First-principles data

TiCs₂F₆ [P-3m1, #164], on the lattice of Tl2TiF6 by PET-MAD-S 1.6 (machine-learned potential) -> G_VRH 25.31 GPa, isotropic Young's modulus in the Voigt–Reuss–Hill (VRH) scheme 66.22 GPa, C11 96.65 GPa, C12 49.77 GPa, C13 39.41 GPa, C33 75.16 GPa
wurtzite AlAs [P63mc], on the lattice of GaAs by GW (G0W0 from PBE) -> computed minimum direct band gap 2.619 eV; vs experiment: unstrained AlAs (phase not stated): smallest direct gap = 3.05 eV (4 K)
Zn₄HgS₅ [I-4m2, #119] by PET-MAD-S 1.6 (machine-learned potential) -> volume per atom 20.8 Å3/atom
InCuSSe [I2₁2₁2₁, #24] by MACE-MPA-0 (machine-learned potential) -> formation enthalpy -0.47 eV per atom